Simulation summary

Within r²SCAN+rVV10, the reaction N2H4(g) → N2H3* + H* (dissociative adsorption; N2H3 goes to the Ga atom and H to the N atom) at two bonded surface atoms (bare Ga and bare N) on GaN(10-10) surface without adsorbates (1.32 nm² cell) (remark: this method missed its lab check on barriers) is found to have an activation energy with respect to the adsorbed reactant of 0.63 eV, a transition state energy with respect to the isolated reactants of -1.56 eV and a reverse barrier of 1.60 eV.
an O vacancy with added N near the interface of orthorhombic Hf0.5Zr0.5O2(100) on amorphous SiO2 (0.7 Å into the orthorhombic Hf0.5Zr0.5O2 from interface 1) was studied in r2SCAN (remark: one site in one model; includes a wider rearrangement of the stack; its depth differs with its charge; the same calculation in HSE06 missed its lab check), where its ε(+4/+3) − E$_{VBM}$ (orthorhombic Hf$_{0.5}$Zr$_{0.5}$O$_2$) equals 1.30 eV.
a free pair of neutral magnesium and lanthanum atoms (lowest electronic state found, head-on collision, by centre-of-mass energy) was studied in scalar-relativistic Hartree-Fock (remark: not checked against measurements), where its minimum interatomic separation R$_{min}$ in a collision at 1000 eV equals 0.541 Å and its minimum interatomic separation R$_{min}$ in a collision at 3000 eV equals 0.363 Å.
Within r2SCAN, an O atom (bonded to 2 Ga and 1 Zn; 2.84 Å from the defect) at an O vacancy holding one H (charge +1; as H on metal; the missing O was bonded to 1 In, 1 Ga and 2 Zn; nearest metals Ga at 1.9 Å, Zn at 2.1 Å, Zn at 2.5 Å, In at 2.6 Å and Ga at 3.5 Å) in a-InGaZnO$_4$ obtained at a quenching rate of 3 K ps⁻¹ (remark: such values missed their lab check; a learned potential made the glass) is found to have a ¹⁷O quadrupole coupling C_Q (eQV_zz/h) of 4.08 MHz and an electric-field-gradient (EFG) asymmetry η of 0.44.